Calculated properties

r2SCAN gives N substituting for Ge or Si at the Ti₅Si₃(0001)/Si₀.₅Ge₀.₅(111) interface (1.88×10¹⁴ per cm²) (remark: another sort of site lies lower; a lone dopant may differ; an idealized interface; this method failed its lab check) a change in n-type Schottky barrier height (doped − undoped) of -0.08 eV.
r2SCAN+rVV10 gives orthorhombic iron diselenide (101) on top of cubic iridium triarsenide (100) an ideal work of separation (W_sep) of 1.28 J/m2, a minimum atom–atom distance between film and substrate of 2.31 Å and an interfacial dipole energy of -0.29 eV.
r2SCAN with HSE06 band edges predicts that crystalline Ti₃HfC₄ deposited on alumina, interfacial oxygen 4.5 nm⁻² (remark: a learned potential made the glass; doubtful) has a Schottky barrier height for holes of 4.648 eV.
r2SCAN+rVV10 with HSE06 band edges predicts that cubic cesium tellurium bromide (111) contacted by cubic aluminum(111) (remark: this method failed a lab check: a barrier's change between two metals on one substrate) has a Schottky barrier height for electrons of 1.02 eV and a Schottky barrier height for holes of 1.42 eV.
HSE06 gives cubic gallium antimonide (110)/tetragonal copper gallium telluride (110) (remark: this method missed its lab check) a band offset CBM(GaSb) − CBM(CuGaTe₂) of -0.20 eV.
r2SCAN+rVV10 predicts that rhombohedral titanium(III) oxide (0001) on top of monoclinic manganese phosphorus trisulfide (001) has a minimum atom–atom distance between film and substrate of 2.34 Å and an interfacial dipole energy of -1.03 eV.
r2SCAN+rVV10 predicts that triclinic HZO(110) on top of cubic iridium(111) (remark: this method missed its lab check) has a film's through-thickness static dielectric constant κ of 19.8.
dielectric-dependent PBE0 gives the interface between P₂Si₂O₉ and Ge₇Sn (remark: a learned potential made the glass; this method failed its lab check) a calculated electronic band gap of the insulating layer of 9.204 eV.
r2SCAN with HSE06 band edges gives YPt₃ in contact with aluminum antimonide (001) (remark: this method failed its lab check) a Schottky barrier height for electrons of 0.80 eV and a Schottky barrier height for holes of 0.77 eV.
r2SCAN+rVV10 gives orthorhombic calcium metaniobate (100) on top of orthorhombic gold(III) oxide (010) an ideal work of separation (W_sep) of 1.39 J/m2, a minimum atom–atom distance between film and substrate of 2.05 Å and an interfacial dipole energy of -3.21 eV.
r2SCAN+rVV10 gives tetragonal Ca₄P₂O(001) on top of orthorhombic strontium indate (001) an ideal work of separation (W_sep) of 1.17 J/m2, a minimum atom–atom distance between film and substrate of 2.26 Å and an interfacial dipole energy of 0.23 eV.
r2SCAN gives the interface between Ta₀.₈Zr₀.₂O₂.₄ and indium arsenide (remark: a learned potential made the glass; this method failed its lab check) a mass density of the insulator of 6.543 g cm⁻³ and an insulator's high-frequency relative permittivity ε_∞ of 3.998.
r2SCAN+rVV10 with HSE06 band edges gives cubic indium phosphide (110) contacted by monoclinic cobalt monogermanide (100) (remark: this method failed a lab check: a barrier's change between two metals on one substrate) a Schottky barrier height for electrons of 0.28 eV and a Schottky barrier height for holes of 1.10 eV.
r2SCAN+rVV10 with HSE06 band edges predicts that tetragonal Si₃Ge(110) [diamond structure (100)]/hexagonal zinc oxide (112̄0) has a band offset VBM(Si₃Ge) − VBM(ZnO) of 2.18 eV and a band offset CBM(Si₃Ge) − CBM(ZnO) of 0.49 eV.
r2SCAN with HSE06 band edges predicts that yttrium monosilicide in contact with CdZnTe₂(001) (remark: this method failed a lab check: a barrier's change between two contacts on one III–V crystal; this method failed a lab check: a barrier's change between two nitrides or other such compounds on Si or Ge) has a Schottky barrier height for electrons of 0.93 eV and a Schottky barrier height for holes of 0.55 eV.
r2SCAN+rVV10 predicts that tetragonal TaMoN(001) on top of cubic indium antimonide (100) (remark: this method failed a lab check: work of separation) has an ideal work of separation (W_sep) of 0.93 J/m2.
r2SCAN with hybrid band edges gives the interface between Al₂Si₂O₇ and 1L tungsten disulfide (remark: a learned potential made the glass; this method failed its lab check) a CBO (Al₂Si₂O₇ relative to WS₂) of 2.26 eV and a VBO (hole barrier) of 4.204 eV.
a dielectric-dependent hybrid + SOC predicts that the interface of barium titanate with BaₓCa₁₋ₓHfO₃ (x = 0.5), pseudomorphic on Ba₀.₅Ca₀.₅HfO₃(001) has a band offset VBM(BaTiO₃) − VBM(Ba₀.₅Ca₀.₅HfO₃) of 0.804 eV, a calculated E_g(BaTiO₃) of 3.048 eV and a calculated E_g(Ba₀.₅Ca₀.₅HfO₃) of 6.051 eV.
r2SCAN+rVV10 gives Fm-3m CaO(100) on Fddd InOF(011) an ideal work of separation (W_sep) of 1.00 J/m2, a minimum atom–atom distance between film and substrate of 2.21 Å and an interfacial dipole energy of -1.24 eV.
r2SCAN with HSE06 band edges predicts that VRh in contact with H-terminated diamond(110) (remark: this method failed its lab check) has a Schottky barrier height for electrons of 4.77 eV and a Schottky barrier height for holes of 0.53 eV.
r2SCAN+rVV10 with HSE06 band edges predicts that cubic aluminum antimonide (110) contacted by cubic LaPb₃(110) (remark: this method failed a lab check: a barrier's change between two metals on one substrate) has a Schottky barrier height for electrons of 1.02 eV and a Schottky barrier height for holes of 0.53 eV.
r2SCAN+rVV10 with HSE06 band edges predicts that hexagonal gallium nitride (101̄0)/orthorhombic zinc chloride (110) has a band offset VBM(GaN) − VBM(ZnCl₂) of 1.91 eV and a band offset CBM(GaN) − CBM(ZnCl₂) of -0.46 eV.
r2SCAN+rVV10 gives monoclinic HZO(001) on top of cubic copper(100) (remark: this method missed its lab check) a film's through-thickness static dielectric constant κ of 19.8.
r2SCAN with HSE06 band edges predicts that yttrium dihydride in contact with gallium nitride (0001̄) (remark: this method failed its lab check) has a Schottky barrier height for electrons of 1.07 eV and a Schottky barrier height for holes of 2.08 eV.